- WNb3S7Te (space group Pm), +1.2% biaxial strain in the (001) plane: vdW-DF-C09 electronic density of states near the Fermi level (within about 0.4 eV) 0.604 states/eV per atom
- LiH2I (space group P2_1/m), +0.75% biaxial strain in the (001) plane: rev-vdW-DF2 unit-cell parameter a 4.154 Å, lattice constant b 4.169 Å, c-axis lattice parameter 9.331 Å, ρ 2.792 g/cm3, mean nearest-neighbour distance 1.771 Å, shortest H–neighbor distance in the first coordination shell 0.766 Å
- Gd2B3C2 (space group Cmmm): r2SCAN calculated VBM–CBM gap 0.0 eV
- Cs2NiBrCl5 (space group I4mm), +2.4% biaxial strain in the (001) plane, other dimensions held: HSE06 mean nearest-neighbour distance 2.581 Å, shortest Br–neighbor distance in the first coordination shell 2.380 Å, maximum distance from Br to its first-shell neighbors 2.380 Å
- FeS2I (space group C2/m), +1.5% biaxial strain in the (001) plane: GAM calculated VBM–CBM gap 0.0 eV
- LiLuNiGe (space group F-43m): r2SCAN bulk modulus 106 GPa
- V2Fe3Al (space group P4/mmm): PBEsol unit-cell parameter a 2.833 Å, c-axis lattice parameter 8.478 Å, ρ 7.232 g/cm3, mean nearest-neighbour distance 2.426 Å
- ScNiAl2 (space group Cmcm), +3.6% uniaxial strain along [100]: PET-OMAD-S (machine-learned potential) energy relative to the unstrained structure 6.365 meV per atom, uniaxial normal stress (compression negative) 4.042 GPa
- V2Ru (space group P-3m1): PBEsol elastic constant C33 387.8 GPa, elastic constant C44 140.3 GPa, Poisson's ratio (Hill) 0.305, polycrystalline longitudinal sound velocity 6.895 km s⁻¹, S-wave velocity of the polycrystalline material 3.650 km s⁻¹, elastic Debye temperature θD 517.1 K
- Cr4NiGaC2 (space group P-6m2): r2SCAN+rVV10 R(589 nm) 59.10 %, index of refraction n for 589 nm light 3.340, extinction coefficient k at 589 nm 3.719, index of refraction n for 193 nm light 1.875, extinction coefficient k at 193 nm 2.921
- Rh3Sn4 (space group R-3m): PBEsol electronic density of states near the Fermi level (within about 0.2 eV) 0.784 states/eV per atom
- Mo5Co (space group C2/m): MACE-MPA-0 (machine-learned potential) formation energy from the elements 0.3 eV atom⁻¹